Simulation summary

1. surface step Co(C2H5)Cl* + H* → CoCl* + C2H6* on the (0001) face of cobalt: rev-vdW-DF2 (remark: the saddle is only one stage's, and another may be higher; DFT didn't follow the whole path) cobalt-carbon distance in the activated complex (bond being broken) 2.03 Å, forming C-H bond distance at the TS 1.63 Å, transition-state imaginary-mode wavenumber with immobile slab atoms, sign dropped 540 cm^-1, net adsorbate charge at the transition state from Bader analysis -0.30 e, ZPE correction to Ea,fwd 0.00 eV